Formula  Symmetry  Functional  Remark  Net magnetic moment [μB/atom]
ordered NaMg0.5Cd1.5AlTe4  P1  HSE06  -  0.00
Co3Ga4  Im-3m  r2SCAN  the magnetic order is undecided  0.00
Cs2NdReN4  Pmn2_1  r2SCAN  4f moments left out  0.00
orthorhombic CsPbCl3  Pnma  r²SCAN+rVV10  -  0.00
BeCo2S4  Fd-3m  r2SCAN  -  0.00
SbAs  P6_3mc  r²SCAN+D4  -  0.00
Ho2BeAl2B7  Amm2  r2SCAN  4f moments left out  0.00
AgCdAlTeSe2  C222_1  r2SCAN  -  0.00